Calculated properties

Formula; Symmetry; System; Functional; Remark; Result
CaBiO2Cl; P21/m; (010) surface, 8.2 Å film; DFT-HSE06; -; "mean distance to the nearest neighbour 2.255 Å; distance between the film's outermost nuclei 6.215 Å; shortest distance between two atoms 2.035 Å"
stannite-type HgCu2SiTe4; -; Sn_Te center, 1 in 16; DFT-HSE06; doubtful: it includes the strain energy of another functional's geometry; substitution energy 2.04 eV